Calculated properties

According to r2SCAN meta-GGA, tetragonal CuNa5O2Se (P4/mmm) has a m_e* (DOS) of 0.58 m_0, a conduction-band effective DOS at room temperature of 1.1e+19 cm⁻³, an energy separation between the two lowest conduction bands of 2.12 eV, a m_h* of 4.9 m_0, a hole density-of-states effective mass of 7.5 m_0 and a N_V (300 K) of 5.1e+20 cm⁻³.
According to r2SCAN meta-GGA, tetragonal Mg3Sc4Th (P4/mmm) has a bandgap calculated with spin–orbit coupling (SOC) of 0.00 eV.
According to HSE06 hybrid DFT, monoclinic ErEuLiS3 (C2/m) (remark: 4f levels left out) has a calculated minimum direct band gap of 0.91 eV.
At the r2SCAN meta-GGA level, tetragonal In2Sc (I41/amd) shows an unscreened Drude plasma frequency ħω_p of 3.43 eV, a lowest unscreened intraband plasma energy over electric-field directions of 2.41 eV, a lowest plasmon energy ħω_pl of 12.43 eV, a plasmonic quality factor −ε_1/ε_2 at 633 nm of 0.27, a total solar absorptance of an opaque surface of 37 % and a luminous transmittance of a 10 nm thick film of 19 %.
According to r2SCAN meta-GGA, hexagonal Al2Pd4LaCa (P-6m2) has a rigidity modulus of 29.1 GPa, a modulus of elasticity in tension of 77.2 GPa, a Poisson's ratio (μ) of 0.33, a density of 6.78 g/cm³, a B of 70.5 GPa and a universal anisotropy index A^U of 0.34.
At the r2SCAN meta-GGA level, monoclinic Sn4Au2Y3 (C2/m) shows an imaginary part of the interband dielectric function at 3 eV of 16 and an imaginary part of the interband dielectric function at 5 eV of 7.8.
At the r2SCAN+U level, monoclinic CrFe3Ca4O10 (P21/c) shows a C44 of 66.7 GPa, a C55 of 69.5 GPa, a C66 of 58.2 GPa, a C15 of 2.3 GPa, a C25 of 0.2 GPa and a C35 of -0.7 GPa.
According to r2SCAN meta-GGA, orthorhombic Co6MoNb (Pmm2) has a Nb 4d electron count per atom (filled states) of 4.5, a barycentre of the filled part of the Nb 4d band referenced to the Fermi energy of -2.99 eV, a Mo 4d electron count per atom (filled states) of 5.5, a barycentre of the filled part of the Mo 4d band referenced to the Fermi energy of -3.05 eV, a Co 3d electron count per atom (filled states) of 7.7 and a barycentre of the filled part of the Co 3d band referenced to the Fermi energy of -2.60 eV.
According to r2SCAN meta-GGA, orthorhombic Zn2RhZr (Pmmn) has a volume of 16 Å³ per atom.
At the r2SCAN meta-GGA level, rhombohedral Pd2MgBa (R-3m) shows an avg. Bader vol. (Ba) of 29.6 Å³, an avg. Bader vol. (Mg) of 8.5 Å³ and an avg. Bader vol. (Pd) of 31.3 Å³.
According to r2SCAN meta-GGA, tetragonal InPd4La2As3 (P-4m2) has an avg. Bader vol. (La) of 21.9 Å³, an avg. Bader vol. (Pd) of 19.6 Å³, an avg. Bader vol. (In) of 19.3 Å³ and an avg. Bader vol. (As) of 20.4 Å³.
At the r2SCAN meta-GGA level, tetragonal Au5CuSi (P4/mmm) shows an E_f of 0.0 eV atom⁻¹.
According to r2SCAN meta-GGA, ScIr3Si7 (R-3c) has an imaginary part of the interband dielectric function at 3 eV of 17 and an imaginary part of the interband dielectric function at 5 eV of 16.
At the r2SCAN+rVV10 level, trigonal Gd2TeS2 (P-3m1) shows a Gd 5d electron count per atom (filled states) of 1.8, a Gd 4f electron count per atom (filled states) of 7.1, an occupied Gd 4f band center relative to the valence band maximum of -4.84 eV, a Te 5s electron count per atom (filled states) of 1.7, an occupied Te 5s band center relative to the valence band maximum of -10.24 eV and a Te 5p electron count per atom (filled states) of 4.7.
According to r2SCAN meta-GGA, orthorhombic Ag2IrCa3 (Cmmm) has an avg. Bader charge (Ca) of 1.32 e, an avg. Bader charge (Ir) of -1.93 e and an avg. Bader charge (Ag) of -1.01 e.
At the r2SCAN meta-GGA level, tetragonal BiAuZr6 (I4/mmm) shows a density of states at the Fermi level of 1.09 per eV per atom.
According to r2SCAN+rVV10, triclinic C12H28N6NiS2 (P-1) has a volume of 9 Å³ per atom.
According to r2SCAN meta-GGA, Zr4GeC2 (Cmcm) has a Zr 4d electron count per atom (filled states) of 2.9, a barycentre of the filled part of the Zr 4d band referenced to the Fermi energy of -2.40 eV, a Ge 4s electron count per atom (filled states) of 1.3, a barycentre of the filled part of the Ge 4s band referenced to the Fermi energy of -8.89 eV, a Ge 4p electron count per atom (filled states) of 3.1 and a barycentre of the filled part of the Ge 4p band referenced to the Fermi energy of -2.70 eV.
According to r2SCAN meta-GGA, tetragonal Y4La15Ca (P4/mmm) has a nearest-neighbour bond length d(La–Y) of 3.73 angstrom, a distance between nearest lanthanum atoms of 3.75 angstrom and a nearest-neighbour bond length d(Ca–La) of 3.77 angstrom.
According to r2SCAN meta-GGA, orthorhombic Hf2YN3 (Immm) (remark: metallic, and in good metals electrons carry most of the heat) has a Pugh's ratio B/G of 1.43, a v_l of 6.55 km s⁻¹, a transverse elastic wave velocity v_t of 3.94 km s⁻¹, a mean acoustic wave velocity of 4.35 km s⁻¹, a T_D of 560 K and a minimum lattice thermal conductivity of 1.5 W/(m·K).
At the r2SCAN+rVV10 level, monoclinic Y2TeSeS (C2/m) shows an absolute value of eQV_zz/h at the sulfur nucleus of 1.13 MHz and a max. NQR freq. (S) of 0.607 MHz.
At the r2SCAN+rVV10 level, monoclinic HgAg2GeTe2S2 (C2) shows a m*_h,b of 0.77 m_0, a hole eff. mass (30° from bc-plane normal) of 0.80 m_0 and a valence-band hole effective mass at an angle of 30° to c of 1.4 m_0.
At the HSE06 hybrid DFT level, orthorhombic chromium uranate (Pbcn) shows a calculated band gap E_g of 3.3 eV.
According to r2SCAN meta-GGA, trigonal In2Zn2YLa (P-3m1) has a K_0 of 65 GPa.